According to r2SCAN, WCo (space group P4/mmm) has a magnetisation μ0M in r2SCAN of 0.00 T. At the r2SCAN level, Cs$_{2}$AlClF$_{4}$ (space group I4/mcm) shows a net magnetic moment of 0.00 μB/atom.